Co<sub>2</sub>Pt<sub>2</sub>SiSn<sub>3</sub> in No. 6 was studied in AM05 (remark: doubtful: it includes the strain energy of another functional's geometry), where its formation energy from the elements equals -0.36 eV per atom.

ClF<sub>2</sub>Fe<sub>2</sub>N in No. 47 (using the Ti<sub>2</sub>NF<sub>2</sub>Cl cell parameters) was studied in GGA-PBEsol, where its calculated energy band gap equals 0.00 eV.

As<sub>2</sub>CoO<sub>8</sub>Pb<sub>2</sub> in No. 12 was studied in r²SCAN, where its max. atomic spin moment m<sub>s</sub> equals 2.670 μ_B.

Within SCAN, IrO<sub>2</sub> in No. 136 (-2% [001] uniaxial strain) is found to have an average DOS within approximately ±0.2 eV of the Fermi level of 0.469 states/eV per atom, a strain energy of 6.892 meV atom⁻¹ and a uniaxial stress (tension positive) of -10.46 GPa.

In<sub>2</sub>O in No. 224 was studied in GGA-PBE, where its cell volume per atom equals 23.0 Å3/atom.

Within PW91, ClMn<sub>2</sub>P in No. 156 (magnetic moments reversed on every other (0001) plane) (remark: doubtful: it includes the strain energy of another functional's geometry) is found to have an energy relative to the FM-initialized state of 143.2 meV per Mn atom.

Within LDA, AlAs<sub>2</sub>Ga<sub>2</sub>P in No. 156 (biaxial ε<sub>∥</sub> = -0.5%, (0001) plane) is found to have a calculated smallest direct gap of 0.680 eV.

F<sub>2</sub>S<sub>2</sub>SiSr in No. 31 was studied in rev-vdW-DF2 (remark: doubtful), where its hole effective mass (harmonic mean over directions) equals 4.319 m_e.

Within GGA-PBEsol, Li2HfMoO4 in P-6m2 is found to have a cell volume per atom of 9.6 Å3/atom.

Within GLLB-SC, AlNbO<sub>4</sub> in No. 44 (biaxial ε<sub>∥</sub> = +1%, (001) plane) is found to have a CBM effective mass of 1.70 m_e.

Within rVV10, Mo<sub>2</sub>NbSe<sub>8</sub>W in No. 25 (biaxial ε<sub>∥</sub> = -1.5%, (010) plane) is found to have an average DOS within approximately ±0.4 eV of the Fermi level of 0.380 states/eV per atom, a strain energy of 5.931 meV atom⁻¹ and an average in-plane stress (tensile positive) of -2.998 GPa.

An isolated sheet of MoS<sub>2</sub> (uniaxial Δa/a<sub>0</sub> = +1%, with a the shortest lattice vector) was studied in r²SCAN, where its ionization energy equals 6.08 eV.

Within PET-OMAD-S (machine-learned potential), delafossite CuO<sub>2</sub>Rh (biaxial ε<sub>∥</sub> = +1.2%, (0001) plane) is found to have a strain energy of 1.818 meV atom⁻¹ and an average in-plane stress (tensile positive) of 2.066 GPa.

In3Ga2AlP6 in Cm was studied in SCAN (remark: doubtful: it includes the strain energy of another functional's geometry), where its formation energy from the elements equals -0.42 eV per atom.

Within PET-OMat-S (machine-learned potential), GePdPtSi in No. 6 (remark: without LO-TO splitting) is found to have a highest phonon wavenumber at q = 0 (without LO–TO splitting) of 363 1/cm.

chalcopyrite CuGaSe2 in I-42d was studied in WC, where its calculated energy band gap equals 0.15 eV. As measured, it has a band gap of 1.67 eV (chalcopyrite).